First-principles data

monoclinic RuPdNi2Ge4 [#6] (+0.5% biaxial strain in the (001) plane) was studied in DFT (r2SCAN), where its lattice parameter a equals 5.679 Å, its b-axis lattice constant equals 3.279 Å, its lattice constant c equals 6.226 Å, its ρ equals 8.814 g/cm3, its nearest-neighbor distance averaged over all atoms equals 2.407 Å and its minimum first-shell coordination distance d_min of Ge equals 2.369 Å.